Q: What does r²SCAN give for amorphous silicon germanium zirconium oxide (Ge/(Si+Ge+Zr) = 0.24, Zr/(Si+Ge+Zr) = 0.11) (remark: a learned potential made the glass)?
A: The static dielectric constant is 5.053.

Q: What does r²SCAN give for amorphous HfSiTaOx (Hf:Si:Ta = 58:34:8) (remark: a learned potential made the glass)?
A: The static dielectric constant is 11.806.

Q: What does r²SCAN give for amorphous LaHfZrOx (La:Hf:Zr = 55:27:18) (remark: a learned potential made the glass)?
A: The static dielectric constant is 23.330.

Q: What does r²SCAN give for amorphous ZrHfAlOx (Zr:Hf:Al = 39:35:26) (remark: a learned potential made the glass)?
A: The static dielectric constant is 18.446.

Task: estimate the r²SCAN result for amorphous Ge–As–Se (38 at.% Ge, 21 at.% As and 41 at.% Se) (remark: a learned potential made the glass).
Answer: static dielectric constant 15.339

Task: estimate the r²SCAN result for amorphous Al29Zr29La25Hf17 oxide (remark: a learned potential made the glass).
Answer: static dielectric constant 20.258

Q: What does r²SCAN give for amorphous Si-B-O-N (cation ratio Si:B = 77:23, N/(N+O) = 0.5) (remark: a learned potential made the glass)?
A: The static dielectric constant is 5.710.

Q: What does r²SCAN give for amorphous AlSiBOx (Al:Si:B = 55:26:19) (remark: a learned potential made the glass)?
A: The static dielectric constant is 6.233.